vanadium silicide (VSi) (space group P213), fixed WSi cell by rev-vdW-DF2 => average DOS within approximately ±0.2 eV of the Fermi level 0.577 states/eV per atom
orthorhombic tricopper germanide, -1% [001] uniaxial strain by vdW-DF3-opt1 => average DOS within approximately ±0.2 eV of the Fermi level 0.271 states/eV per atom, energy difference ΔE with respect to the unstrained lattice 0.471 meV atom⁻¹, σ (uniaxial, tension positive) -0.995 GPa
W-Cu compound WCu (space group P63/mmc) by DFT (LDA) => average DOS within approximately ±0.2 eV of the Fermi level 1.010 states/eV per atom, average vF 3.086 10⁵ m/s
LiSnSb (space group P3m1) by DFT (LDA) => average DOS within approximately ±0.2 eV of the Fermi level 0.181 states/eV per atom, average vF 6.560 10⁵ m/s